{"compound": "GaAl4P4N", "space_group": "P1", "method": "HSE06", "calculated band gap [eV]": 2.3}
{"compound": "LaTiPt2Ga", "space_group": "I-4m2", "method": "PBEsol", "resistivity times mean free path, ρλ (in the basal plane) [10⁻¹⁶ Ω m²]": 12.68, "resistivity times mean free path, ρλ (along c) [10⁻¹⁶ Ω m²]": 50.07, "Poisson's ratio (Hill average)": 0.402, "longitudinal speed of sound in a polycrystal [km/s]": 3.949, "transverse speed of sound in a polycrystal [km/s]": 1.600, "elastic Debye temperature [K]": 200.5}